First-principles data

Formula & Space group & Case & Theory & Remark & WF [eV] & expt. \\
\hline
bct In & - & (001) face, thickness t = 11.3 Å & r2SCAN meta-GGA & - & 4.10 & In (I4/mmm): work function 4.1 eV (approximate) \\
TiGeSi & - & (010) film, about 9 Å thick (on the ordered crystal's own axes), with Pd for the outermost Ge & r2SCAN meta-GGA & - & 4.29 & - \\
monoclinic PtCuAl$_2$ & P2$_1$, monoclinic & (001) face, thickness t = 4.8 Å & AM05 & - & 4.46 & - \\
orthorhombic Ti$_3$MoN$_2$ & Imm2, orthorhombic & (010) face, thickness t = 4.2 Å & DFT (PBEsol) & - & 3.35 & - \\
3R-NbS$_2$ & - & 2D form, 3 layers thick & optB88-vdW & doubtful: the result may have an error that comes from the set-up or the analysis & 6.34 & - \\
tetragonal NiAg$_2$Al$_3$ & P4/mmm, tetragonal & (110) face, thickness t = 8.4 Å & DFT (PBE) & - & 4.56 & - \\
monoclinic VSnSe$_4$ & P2/m, monoclinic & 2D form, 2 layers thick & DFT-LDA & - & 5.74 & - \\
trigonal PtCuSn$_2$ & P$\bar{3}$m1, trigonal & (10$\bar{1}$0) face, thickness t = 14.1 Å & RPBE & - & 4.15 & - \\
PdNb2S6 & C2/m & sheet, 1 layer & vdW-DF-cx & - & 5.71 & - \\
monoclinic Sn$_2$Si$_2$Ge$_3$C & Cm, monoclinic & (010) face, thickness t = 7.8 Å & r2SCAN meta-GGA & - & 4.41 & - \\
rhombohedral HfZrCN & R3m, rhombohedral & (11$\bar{2}$0) face, thickness t = 4.9 Å & DFT (PBEsol) & - & 3.45 & - \\
cubic Cu & Fm$\bar{3}$m, cubic & (001) face, thickness t = 7.3 Å & DFT (PBE) & - & 4.47 & work function 4.6 eV (single crystal, (001) face) \\